Computed values

We ran r²SCAN with HSE06 band edges on a Li substitutional on Ca in α-CaF2 (remark: such peaks were too low in GaN; this method missed its lab check on levels) and found that its vertical emission energy for radiative electron capture by the 0 state is 4.89 eV.
When the aqueous species In(C10H12N2O8)(OH)²⁻ (capped trigonal prismatic, singlet, ligand bound by 2 amine N and 4 carboxyl O; ligand, in any protonation state: ethylenediaminetetraacetate) is calculated with B3LYP-D4/C-PCM with 12 explicit outer waters, the average distance from indium to the coordinated carboxyl oxygen is 2.263 Å, the average bond distance between In and the amine N of the ligand is 2.422 Å, the mean In–O(hydroxo) distance is 2.118 Å, the number of H-bonds donated to outer-shell waters is 0.00 and the total number of HBs accepted from the outer solvating waters is 10.
We ran r²SCAN+rVV10 on a surface O atom (bonded to 2 Al, and to Hf of the adsorbate; accepting an H bond from O; level with the adsorbate-free surface's top heavy atom) beside the adsorbed product of the step O-H* + Hf(OtBu)4 → O-Hf(OtBu)3* + tBuOH on hydroxylated alpha-phase Al2O3 (0001) with 15.3 × 10¹⁴ bridging OH groups per cm² (coverage 0.73 per nm²) (remark: the product may have lower forms) and found that its smallest bonded O–Al distance is 1.80 Å, its longest O-Al bond distance is 1.89 Å, its oxygen–hafnium bond distance to the adsorbate is 2.07 Å and its H···acceptor distance of the hydrogen bond accepted from O is 2.24 Å.
When vapor-phase BH2(CO) splitting into neutral BH2 and CO fragments is calculated with PBE0-D3(BJ)//ωB97X-D3(BJ) (remark: not checked against measurements), the bond dissociation energy at 0 K is 2.57 eV.
When Si-O bond breaking by HF(aq) in a cluster model of HSQ (SiH3-OSiH3) (3 further explicit waters, etchant at 1 mol/L, associative path) is calculated with DLPNO-CCSD(T)/CBS//B3LYP-D4 plus ωB97M-V/SMD solvation (remark: this method missed its lab check; the change with temperature is unreliable), the log₁₀(k_TST/s⁻¹) per bond (80 °C, [etchant] = 1 M) is 1.9.
We ran transition-state theory on rev-vdW-DF2//r²SCAN+rVV10 on tetrakis(dimethylamido)hafnium adsorbed on a full inhibitor layer of 1,3-dimethylimidazol-2-ylidene (bound by IMe → C5H7N2* + ½ H2; 3.4 per nm²), less one molecule per cell, on bare Cu(111) (1.48 nm² cell, gas at 10 Pa) (remark: not checked against measurements; with estimated vibrations) and found that its log10 θeq of the intact molecule at 250 °C, neglecting reactions is -8.0.
We ran ωB97X-D3(BJ) on gaseous SnMe(NH2)⁺ (doublet, cation of: amido(methyl)tin) and found that its net Hirshfeld charge on the Sn atom is 0.84 e, its net Hirshfeld charge on the Me ligand is 0.15 e, its amido ligand charge (Hirshfeld) is 0.01 e, its Hirshfeld spin population on the Sn atom is 0.62, its Hirshfeld-partitioned spin population of the methyl fragment is 0.32 and its amido ligand spin population (Hirshfeld) is 0.06.
When a free-standing (111) slab, 0.78 nm thick, of RuAl (Pm-3m) (9 atomic layers, both faces Al-terminated, with 6.5 F atoms/nm² adsorbed in an ordered layer on the top face, 300 K, current along [10-1], by projection on atomic spheres) is calculated with r²SCAN, the fraction of the ballistic conductance carried by layer 6 from the top (Ru) is 14.8 %, the fraction of the ballistic conductance carried by layer 7 from the top (Al) is 1.0 %, the fraction of the ballistic conductance carried by layer 8 from the top (Ru) is 30.8 % and the fraction of the ballistic conductance carried by layer 9 from the top (Al) is 3.0 %.
When the transition state for the gas-phase protolysis reaction RhCl3 + N2H4 → Rh(NH2NH)Cl2 + HCl (singlet path) is calculated with ωB97X-D3(BJ), the Rh···Cl separation in the bond undergoing cleavage is 2.48 Å, the order of the breaking rhodium-chlorine bond from Mayer analysis is 0.48, the H···N separation in the bond undergoing cleavage is 1.42 Å, the order of the breaking hydrogen-nitrogen bond from Mayer analysis is 0.25, the length of the developing rhodium–nitrogen bond is 1.95 Å and the Mayer bond index for the forming Rh-N bond is 1.40.
When an ordered monolayer of the carboxylic acid C9H18O2 (R-COOH → RCOO* + H*, R = octyl, H* on a surface anion) on bare m-HfO2(-111) surface (4.58 molecules per nm², 2 per cell) is calculated with BEEF-vdW on rev-vdW-DF2 geometries (remark: not checked against measurements), the per-molecule reaction energy ΔEr (from the uncoated surface and gaseous reactant, ΔEr < 0 favorable) is -2.01 eV.
When wurtzite Al0.67Sc0.33N in which Zn replaces 18.8% of the cations and 6.25% of the N sites are left vacant for charge compensation (stress-free, one quasi-random Al23Sc16Zn9N45 cell) is calculated with r²SCAN+rVV10, the effective coordination number (ECN) of Al is 3.9, the mean bond length of aluminum atoms is 1.897 Å, the effective coordination number (ECN) of Sc is 4.1, the mean bond length of scandium atoms is 2.096 Å, the effective coordination number (ECN) of Zn is 3.1 and the mean bond length of zinc atoms is 1.972 Å.
When surface decomposition of (CH3)3CNH2* to (CH3)3CNH* + H* on the Si termination of tetragonal-phase MoSi2(112) is calculated with harmonic transition-state theory on optB88-vdW//rev-vdW-DF2 (remark: the same calculation in rev-vdW-DF2 missed its lab check on barriers), the lg(k_fwd/s⁻¹) at 200 °C is 4.3, the lg(k_fwd/s⁻¹) at 300 °C is 5.8, the lg(k_fwd/s⁻¹) at 400 °C is 6.9, the log10 kb (s⁻¹ per site, unit coverages) at 300 °C is 0.5 and the log₁₀ of the surface reaction probability per collision from the gas phase at 300 °C is -0.2.